Calculated properties

Compound & Case & Method & Remark & Segregation energy at the most stable site, relative to an interstitial site in bulk Mo (negative = favorable segregation) [eV] \\
\hline
C at the coincidence interface of Mo(110) with two sheets of graphene & one solute atom per 1.12 nm², matched at 16:22 surface cells, rotated by 6.2°, graphene strained by -0.1% and -2.6% & r²SCAN+rVV10 & not checked against measurements; an idealized interface, with no sites tried inside the graphene & -1.84 \\